{"formula": "SiF3I(ads) → SiF2I(ads) + F(ads) on Si-terminated NiSi2(111)", "xc": "r²SCAN+rVV10//rev-vdW-DF2", "remark": "not checked against measurements", "reaction energy for separately adsorbed reactants and products [eV]": -0.80}
{"formula": "reaction cyclo[C(C(C)2)CCC(CH3)(O)CHCH]* → cyclo[C(CC)CCC(CH3)(O)CHCH]* + C* on Ru(10-11)", "xc": "optB88-vdW//rev-vdW-DF2", "remark": "not checked against measurements", "reaction energy for separately adsorbed reactants and products [eV]": -0.67}
{"formula": "amorphous SiO2 with a methylated surface, used as a model of SiOCH, having 2.8 Si-CH3 and 1.4 OH per square nanometer", "case": "reaction [C2H3O2]* + Ru(PhEt)(Et-chd) → [C2H3O2]Ru(PhEt)* + Et-chd (Ru(PhEt)(Et-chd) = (1-ethyl-1,4-cyclohexadiene)(ethylbenzene)ruthenium) at a full inhibitor layer of acetic acid (bound by AcOH + OH* → C2H3O2* + H2O; 0.7 per nm²), supercell area of 1.45 nm²", "xc": "HSE06-D3(BJ)//r²SCAN+rVV10", "remark": "not checked against measurements; one patch of a glass that a learned potential made; the slab may have a lower form", "net reaction energy with reactants and products at infinite separation [eV]": 2.64}
{"formula": "W(110) (clean surface)", "case": "reaction [C2H3O2]* + HfCl4 → Cl* + [C2H3O2]HfCl3* at a full inhibitor layer of acetic acid (bound by AcOH → C2H3O2* + ½ H2; 7.4 per nm²), supercell area of 1.48 nm²", "xc": "rev-vdW-DF2//r²SCAN+rVV10", "remark": "not checked against measurements; a chelated product may be lower", "final-state energy with products adsorbed, relative to reactants at infinite separation [eV]": -0.96}
{"formula": "fluorine-terminated (110) face of rutile TiO2 with 5.2 bridging and 5.2 singly coordinated F per nm²", "case": "etch step *TiF2 + *O + HF(g) + HF(g) → *TiF2-F + *O-H + HF(g) (HF splitting its H-F bond over TiF2 and O, with a second HF as the proton's relay), initial bond lengths of one Ti at the site: Ti–O 1.86, 1.90, 1.90, 2.02 Å and Ti–F 1.97, 1.97 Å, 1.15 nm² cell", "xc": "rev-vdW-DF2//r²SCAN+rVV10", "remark": "not checked against measurements; other bonds change too; sensitive to the slab's thickness; the surface is metastable, as it has a lower form", "energy of reaction at the most favorable site found, from isolated reactants to desorbed products [eV]": -1.06}
{"formula": "the reaction BF* + H* → HF* + B* on Ir(111)", "xc": "r²SCAN+rVV10//rev-vdW-DF2", "remark": "not checked against measurements", "reaction energy for separately adsorbed reactants and products [eV]": 2.32}
{"formula": "dissociation of adsorbed CH2CHCCH into adsorbed CH2CHCC and H on Cu(111)", "xc": "rev-vdW-DF2", "remark": "not checked against measurements", "reaction energy for separately adsorbed reactants and products [eV]": 0.41}
{"formula": "dissociation of adsorbed SiCl2(CH3)2 into adsorbed SiCl(CH3)2 and Cl on Ni(111)", "xc": "rev-vdW-DF2", "remark": "not checked against measurements", "reaction energy for separately adsorbed reactants and products [eV]": -1.14}
{"formula": "the reaction POF3* → PF3* + O* on Rh(211)", "xc": "optB88-vdW//rev-vdW-DF2", "remark": "not checked against measurements", "reaction energy for separately adsorbed reactants and products [eV]": -0.55}
{"formula": "surface step CHC(C)O* + O* → CC(C)O* + OH* on the (321) face of molybdenum", "xc": "RPBE//rev-vdW-DF2", "remark": "not checked against measurements", "reaction energy for separately adsorbed reactants and products [eV]": 0.65}
{"formula": "*CHCHCHC → *CCHCHC + *H on C54-TiSi2(111) (Si-terminated)", "xc": "optB88-vdW//rev-vdW-DF2", "remark": "not checked against measurements; the surface itself rearranges", "reaction energy for separately adsorbed reactants and products [eV]": 0.35}
{"formula": "H-free a-SiO_xC_y with 9 at.% C (cell composition Si42C10O64)", "case": "reaction Si-O + H2 → Si-H + H-O of one molecule with one Si-O bond, averaged over 3 representative bonds", "xc": "r²SCAN on r²SCAN+rVV10 geometries", "remark": "the same calculation in r2SCAN+rVV10 missed its lab check on reaction energies; the glass is a bond-switching model; at some sites the attacked bond doesn't fully break", "ΔE_rxn (vs. free molecule + empty glass, negative = favourable) [eV]": 1.68}
{"formula": "elementary step AlH(CH3)* → Al(CH3)* + H* at the Al/Co-terminated (110) surface of CoAl", "xc": "RPBE//rev-vdW-DF2", "remark": "this method puts whole depositions too far uphill", "reaction energy for separately adsorbed reactants and products [eV]": -0.11}
{"formula": "non-crystalline HfO2 with 6.7 surface OH groups per square nanometer", "case": "reaction Hf(NMe2)4 → HfC8H24N4(H)* (in which the surface's O-H bond parts, with what it took from the surface in brackets; Hf(NMe2)4 = tetrakis(dimethylamido)hafnium) at a full inhibitor layer of methanethiol (bound by MeSH + OH* → CH3S* + H2O; 3.3 per nm²), supercell area of 1.19 nm²", "xc": "rev-vdW-DF2//r²SCAN+rVV10", "remark": "not checked against measurements; one patch of a glass that a learned potential made", "final-state energy with products adsorbed, relative to reactants at infinite separation [eV]": -1.55}
{"formula": "reaction Sc(Me-amd)Cp2* + H* → ScCp2* + HMe-amd* on Al/Sc-terminated Al3Sc(111)", "case": "HMe-amd: N,N'-dimethylacetamidine, Me-amd: N,N'-dimethylacetamidinate", "xc": "optB88-vdW//rev-vdW-DF2", "remark": "this method puts whole depositions too far uphill", "reaction energy for separately adsorbed reactants and products [eV]": 0.16}
{"formula": "amorphous Ta2O5 with 4.7 OH per nm²", "case": "reaction O-H* + RuO4 → O-RuO3(OH)*, 1.27 nm² cell", "xc": "HSE06-D3(BJ)//r²SCAN+rVV10", "remark": "not checked against measurements; one patch of a glass that a learned potential made; the slab has a lower form", "final-state energy with products adsorbed, relative to reactants at infinite separation [eV]": 0.64}
{"formula": "reaction Co(iPr-amd)* → Co(CH3CH(CH2)NC(CH3)NCH(CH3)CH3)* + H* on Co(0001)", "case": "iPr-amd: N,N'-diisopropylacetamidinate", "xc": "optB88-vdW//rev-vdW-DF2", "remark": "this method puts whole depositions too far uphill", "reaction energy for separately adsorbed reactants and products [eV]": 0.04}
{"formula": "TiN(100) surface, no adsorbates or surface termination groups", "case": "reaction MoO2Cl* → MoO2* + Cl* (further dissociation; following MoO2Cl2 → MoO2Cl* + Cl*; the grafted Mo is bonded to one N and one Ti of the surface), surface supercell of 1.16 nm²", "xc": "rev-vdW-DF2//r²SCAN+rVV10", "remark": "not checked against measurements", "E_rxn to the product, at the best site located [eV]": 0.37}
{"formula": "surface reaction Ta(HBr)(NH)Br2* → Ta(NH)Br2* + HBr* on the N termination of ε-phase TaN(10-11)", "xc": "r²SCAN+rVV10//rev-vdW-DF2", "remark": "this method puts whole depositions too far uphill", "reaction energy for separately adsorbed reactants and products [eV]": -0.61}
{"formula": "non-crystalline Al2O3 with 7.2 surface OH groups per square nanometer", "case": "reaction O-H* + MoOCl4 → O-MoOCl3* + HCl at a full inhibitor layer of bis(dimethylamino)dimethylsilane (bound by SiMe2(NMe2)2 + H* → SiC4H12N* + C2H7N; 1.8 per nm²), supercell area of 1.11 nm²", "xc": "rev-vdW-DF2//r²SCAN+rVV10", "remark": "not checked against measurements; one patch of a glass that a learned potential made; the slab has a lower form", "net reaction energy with reactants and products at infinite separation [eV]": -0.21}
{"formula": "a-SiBCN (8 at.% H, Si28B24N54C8H10 supercell)", "case": "reaction Si-N + H2 → Si-H + H-N of one molecule with one Si-N bond, lowest identified by screening such bonds", "xc": "rev-vdW-DF2 on r²SCAN+rVV10 geometries", "remark": "the same calculation in r2SCAN+rVV10 missed its lab check on reaction energies; the glass is a bond-switching model; this glass's gap and easiest reactions may be those of defects", "ΔE_rxn (vs. free molecule + empty glass, negative = favourable) [eV]": -1.52}
{"formula": "reaction Ti(N(CH3)2)3(Cp)* + H* → Ti(N(CH3)2)2(Cp)* + HN(CH3)2* on Al-terminated γ-TiAl(110)", "xc": "rev-vdW-DF2", "remark": "this method puts whole depositions too far uphill", "reaction energy for separately adsorbed reactants and products [eV]": -1.21}
{"formula": "bond scission of adsorbed SiH3SiH2SiH2 that gives SiH3SiH2* and SiH2* on the Si-terminated (10-12) surface of NbSi2", "xc": "r²SCAN+rVV10//rev-vdW-DF2", "remark": "not checked against measurements", "reaction energy for separately adsorbed reactants and products [eV]": -0.63}
{"formula": "Si(100)-(2×1), with one H on each dimer atom", "case": "reaction [C4H9O3P]H* + HfCl4 → [C4H9O3P]HfCl3* + HCl at a full inhibitor layer of butylphosphonic acid (bound by BuPO3H2 + H* → PC4H10O3* + H2; 5.1 per nm²), less one molecule per cell,, 1.18 nm² cell", "xc": "ωB97M-V//r²SCAN+rVV10", "remark": "not checked against measurements", "net reaction energy with reactants and products at infinite separation [eV]": -0.01}